DFT results

La5ScY2 (space group Pbam, No. 55) by DFT (r2SCAN) → magnetic moment 0.00 μB per atom
Al2CuMnPt2Ti2 (space group P-4m2, No. 115) by DFT (r2SCAN) → calculated band gap 0.00 eV